First-principles data

ordered In0.6Al0.4As0.6Sb0.4 (Imm2, No. 44) | PET-OMat-S (machine-learned potential) | isotropic shear modulus μ (Hill approximation) 25.39 GPa | VRH-averaged elastic modulus E 64.90 GPa | Poisson's ratio from the Hill-averaged bulk and shear moduli 0.278 | calculated Vickers hardness (empirical relation) 3.834 GPa | polycrystalline longitudinal sound velocity 4.125 km s⁻¹ | polycrystalline shear wave velocity 2.287 km s⁻¹
Hg6TeS5 (P31m, No. 157) | PET-OMat-S+D3(BJ) (machine-learned potential) | isotropic shear modulus μ (Hill approximation) 11.70 GPa | VRH-averaged elastic modulus E 32.64 GPa | elastic stiffness constant C11 68.56 GPa | elastic stiffness constant C12 44.71 GPa | elastic stiffness constant C13 38.77 GPa | elastic stiffness constant C33 82.57 GPa
HfPb2S4 (Pbam, No. 55) | DFT-r2SCAN | isotropic shear modulus μ (Hill approximation) 17.91 GPa | VRH-averaged elastic modulus E 44.89 GPa | Poisson's ratio from the Hill-averaged bulk and shear moduli 0.254 | polycrystalline longitudinal sound velocity 2.826 km s⁻¹ | polycrystalline shear wave velocity 1.624 km s⁻¹
Mo5Ta2 (I4/mmm, No. 139) | EAM (force field) | isotropic shear modulus μ (Hill approximation) 103.6 GPa | VRH-averaged elastic modulus E 272.0 GPa | elastic stiffness constant C11 373.1 GPa | elastic stiffness constant C12 175.8 GPa | elastic stiffness constant C13 174.7 GPa | elastic stiffness constant C33 383.2 GPa
AgMn4C2As (P-6m2, No. 187) | PET-OMat-S (machine-learned potential) | isotropic shear modulus μ (Hill approximation) 54.12 GPa | VRH-averaged elastic modulus E 145.9 GPa | elastic stiffness constant C11 249.5 GPa | elastic stiffness constant C12 126.9 GPa | elastic stiffness constant C13 120.2 GPa | elastic stiffness constant C33 210.2 GPa
InCu4Li (F-43m, No. 216) | PET-OMat-S (machine-learned potential) | isotropic shear modulus μ (Hill approximation) 30.06 GPa | VRH-averaged elastic modulus E 80.76 GPa | elastic stiffness constant C11 116.8 GPa | elastic stiffness constant C12 70.67 GPa | elastic stiffness constant C44 35.91 GPa | Poisson's ratio from the Hill-averaged bulk and shear moduli 0.344
NbAu3S2Se2 (Cmm2, No. 35) | PET-OMat-S (machine-learned potential) | isotropic shear modulus μ (Hill approximation) 16.15 GPa | VRH-averaged elastic modulus E 41.76 GPa | Poisson's ratio from the Hill-averaged bulk and shear moduli 0.293 | polycrystalline longitudinal sound velocity 2.867 km s⁻¹ | polycrystalline shear wave velocity 1.551 km s⁻¹ | Debye temperature (elastic) 169.7 K
ordered PbS0.8Se0.2 (I4/m, No. 87) | DFT-PBEsol | isotropic shear modulus μ (Hill approximation) 32.11 GPa | VRH-averaged elastic modulus E 81.50 GPa | elastic stiffness constant C11 129.3 GPa | elastic stiffness constant C12 31.77 GPa | elastic stiffness constant C13 15.01 GPa
ordered Ga0.5Al0.5As0.5Sb0.5 (Pmc2_1, No. 26) | DFT-r2SCAN | isotropic shear modulus μ (Hill approximation) 38.05 GPa | VRH-averaged elastic modulus E 94.90 GPa | Poisson's ratio from the Hill-averaged bulk and shear moduli 0.247 | calculated Vickers hardness (empirical relation) 5.745 GPa | polycrystalline longitudinal sound velocity 4.910 km s⁻¹
TeS2 (tellurium disulfide) (P-3m1, No. 164) | r²SCAN+D3(BJ) | isotropic shear modulus μ (Hill approximation) 21.13 GPa | VRH-averaged elastic modulus E 52.08 GPa | total-energy difference E − E_P212121 -63.21 meV/atom | Poisson's ratio from the Hill-averaged bulk and shear moduli 0.232
GaYCO (R-3m, No. 166), on the lattice of YAlCO | SevenNet-0 (machine-learned potential) | isotropic shear modulus μ (Hill approximation) 70.29 GPa | VRH-averaged elastic modulus E 185.8 GPa | elastic stiffness constant C11 301.0 GPa | elastic stiffness constant C12 128.9 GPa | elastic stiffness constant C13 128.8 GPa | elastic stiffness constant C33 212.1 GPa
CoNbTa2Zr2 (C2/m, No. 12) | PET-OMat-S (machine-learned potential) | isotropic shear modulus μ (Hill approximation) 54.95 GPa | VRH-averaged elastic modulus E 147.2 GPa | Poisson's ratio from the Hill-averaged bulk and shear moduli 0.339 | polycrystalline longitudinal sound velocity 4.689 km s⁻¹ | polycrystalline shear wave velocity 2.314 km s⁻¹ | Debye temperature (elastic) 291.0 K
MgAuAg (I4mm) | MACE-MPA-0 (machine-learned potential) | isotropic shear modulus μ (Hill approximation) 21.38 GPa | VRH-averaged elastic modulus E 58.77 GPa | elastic stiffness constant C11 80.48 GPa | elastic stiffness constant C12 75.26 GPa | elastic stiffness constant C13 69.13 GPa | elastic stiffness constant C33 126.0 GPa
CoIr5 (Cmmm, No. 65) | SevenNet-0 (machine-learned potential) | isotropic shear modulus μ (Hill approximation) 68.49 GPa | VRH-averaged elastic modulus E 191.2 GPa | Poisson's ratio from the Hill-averaged bulk and shear moduli 0.396 | polycrystalline longitudinal sound velocity 4.437 km s⁻¹ | polycrystalline shear wave velocity 1.843 km s⁻¹ | Debye temperature (elastic) 257.6 K
SO2 (Aea2) | rev-vdW-DF2 | isotropic shear modulus μ (Hill approximation) 5.46 GPa | VRH-averaged elastic modulus E 13.89 GPa | Poisson's ratio from the Hill-averaged bulk and shear moduli 0.272
CoSr2Ge (R3m, No. 160) | DFT-r2SCAN (remark: doubtful: differences from other cells or methods may come from unequal k-meshes, smearings or other settings) | isotropic shear modulus μ (Hill approximation) 9.50 GPa | VRH-averaged elastic modulus E 25.56 GPa | elastic stiffness constant C11 63.15 GPa | elastic stiffness constant C12 30.86 GPa | elastic stiffness constant C13 7.63 GPa | elastic stiffness constant C33 42.31 GPa
Sn3Cr13 (Pm-3m, No. 221) | PET-OMat-S (machine-learned potential) | isotropic shear modulus μ (Hill approximation) 73.54 GPa | VRH-averaged elastic modulus E 180.4 GPa | elastic stiffness constant C11 196.6 GPa | elastic stiffness constant C12 66.65 GPa | elastic stiffness constant C44 79.90 GPa | Poisson's ratio from the Hill-averaged bulk and shear moduli 0.227
TaMoIrRh (Pmmm) | PET-OMat-S (machine-learned potential) | isotropic shear modulus μ (Hill approximation) 115.3 GPa | VRH-averaged elastic modulus E 301.9 GPa | Poisson's ratio from the Hill-averaged bulk and shear moduli 0.308 | polycrystalline longitudinal sound velocity 5.198 km s⁻¹ | polycrystalline shear wave velocity 2.736 km s⁻¹ | Debye temperature (elastic) 366.0 K
Bi2NiFeZr4 (Pm, No. 6) | MACE-MPA-0 (machine-learned potential) | isotropic shear modulus μ (Hill approximation) 39.30 GPa | VRH-averaged elastic modulus E 102.5 GPa | Poisson's ratio from the Hill-averaged bulk and shear moduli 0.304 | polycrystalline longitudinal sound velocity 3.954 km s⁻¹ | polycrystalline shear wave velocity 2.096 km s⁻¹ | Debye temperature (elastic) 253.5 K
ordered LaAl0.75In0.25 (C2/m, No. 12) | PET-OMAD-S (machine-learned potential) | isotropic shear modulus μ (Hill approximation) 33.24 GPa | VRH-averaged elastic modulus E 82.82 GPa | Poisson's ratio from the Hill-averaged bulk and shear moduli 0.246 | polycrystalline longitudinal sound velocity 4.063 km s⁻¹ | polycrystalline shear wave velocity 2.359 km s⁻¹ | Debye temperature (elastic) 262.7 K
In4B3As7 (R3m, No. 160) | PET-OMAD-S (machine-learned potential) | isotropic shear modulus μ (Hill approximation) 27.31 GPa | VRH-averaged elastic modulus E 72.16 GPa | elastic stiffness constant C11 90.38 GPa | elastic stiffness constant C12 42.89 GPa | elastic stiffness constant C13 49.69 GPa | elastic stiffness constant C33 164.7 GPa
HgPb3Se4 (P1, No. 1) | PET-OMAD-S (machine-learned potential) | isotropic shear modulus μ (Hill approximation) 16.98 GPa | VRH-averaged elastic modulus E 44.18 GPa | Poisson's ratio from the Hill-averaged bulk and shear moduli 0.301 | polycrystalline longitudinal sound velocity 2.651 km s⁻¹ | polycrystalline shear wave velocity 1.415 km s⁻¹ | Debye temperature (elastic) 155.2 K
ordered BaIrAl3.5Ga0.5 (P2/m, No. 10) | MACE-MPA-0 (machine-learned potential) | isotropic shear modulus μ (Hill approximation) 32.89 GPa | VRH-averaged elastic modulus E 84.72 GPa | Poisson's ratio from the Hill-averaged bulk and shear moduli 0.288 | polycrystalline longitudinal sound velocity 4.361 km s⁻¹ | polycrystalline shear wave velocity 2.380 km s⁻¹ | Debye temperature (elastic) 282.6 K
ordered TiFeRhGa0.5Al0.5 (P-4m2, No. 115) | DFT-r2SCAN | isotropic shear modulus μ (Hill approximation) 128.2 GPa | VRH-averaged elastic modulus E 320.6 GPa | elastic stiffness constant C11 386.3 GPa | elastic stiffness constant C12 124.1 GPa | elastic stiffness constant C13 131.8 GPa